Simulation summary

1. ordered SrSe₀.₅Te₀.₅ [R3m]: DFT (LDA) atomic volume 31.9 Å³/atom
2. CuLa [R-3m], at the lattice parameters of SrCu: rSCAN (remark: doubtful) mean magnitude of the group velocity on the Fermi surface 2.649 10⁵ m/s